We ran PBEsol on hexagonal CrAs₂ (chromium arsenide) in P6̄m2, No. 187 and found that its lowest Γ-point phonon frequency excluding acoustic modes (imaginary reported as negative) is 168.2 cm^-1.

When tetragonal RbZn₄P₂As in P4/mmm, No. 123 is calculated with PBEsol (remark: without LO-TO splitting), the ω_max(Γ) is 311 cm^-1.

We ran PET-MAD-S 1.6 (machine-learned potential) on trigonal Cd₂Hg₄STe₅ in P3m1, No. 156 (remark: without LO-TO splitting) and found that its ω_max(Γ) is 255 cm^-1.

We ran TM on monoclinic Ga₂O₃ (-2.4% (100) biaxial strain) and found that its calculated Eg (direct) is 2.560 eV. As measured, unstrained Ga2O3 (β, C2/m) has a smallest direct gap of 4.9 eV (ARPES).